PET-MAD-S 1.6 (machine-learned potential) run on HfTiB4 (space group P6/mmm, No. 191), substitutional silver impurity at the titanium site (Ag_Ti), 1-in-4 replacement finished: substitutional energy = 6.27 eV
SevenNet-l3i5+D3(BJ) (machine-learned potential) run on AlOCl (space group Pmmn, No. 59), substitutional fluorine impurity at the oxygen site (F_O), 1-in-8 replacement finished: substitutional energy = 1.28 eV